Computed values

binary-encounter-Bethe (BEB) theory on Hartree-Fock orbitals with an ωB97M-V threshold gives gaseous PCl2Br (name: bromodichlorophosphine) (remark: not checked against measurements) a total electron-impact ionization cross section at 12 eV of 0.320 Å², a total electron-impact ionization cross section at 15 eV of 1.81 Å², a total electron-impact ionization cross section at 20 eV of 5.02 Å², a total electron-impact ionization cross section at 30 eV of 9.20 Å², a total electron-impact ionization cross section at 50 eV of 12.4 Å² and a total electron-impact ionization cross section at 70 eV of 12.8 Å².